Simulation summary

ZnYMgCa(110) (F-43m, no. 216), 7.8 Å film / MS1 / work function φ 3.3 eV
TaZrC2(010) (C2/m, no. 12), 4.8 Å film / DFT-r2SCAN / work function φ 3.6 eV
ZnAgSr2(010) (Amm2, no. 38), 4.5 Å film / optB88-vdW / work function φ 1.6 eV
PdZr6Te2(10-10) (P-62m, no. 189), 20.0 Å film / HISS / work function φ 3.8 eV
Ni2Pt4Fe3(100) (C2/m, no. 12), 15.7 Å film / DFT-HSE06 / work function φ 4.5 eV
HfGe2(0001) (P6_222, no. 180), 16.3 Å film / DFT-HSE06 / work function φ 3.8 eV
Bi2Ca3NaH(100) (Immm, no. 71), 11.5 Å film / DFT-PBEsol / work function φ 3.4 eV
RuTa2N3(10-10) (P-62m, no. 189), 4.4 Å film / r²SCAN+SOC / work function φ 4.7 eV
LaCuNiGe2 (P4/nmm), (100) surface, 6.3 Å film / DFT (LDA) / work function φ 4.1 eV
LuH2Br, V(Lu)^{0} in a sheet, 32-atom cell / DFT-r2SCAN (remark: doubtful) / work function φ 6.8 eV
Ir3Ni (I4/mmm), (100) surface, 3.7 Å film / optPBE-vdW / work function φ 5.7 eV
ZnHf2C(10-10) (P6_3/mmc, no. 194), 14.0 Å film / HISS / work function φ 3.8 eV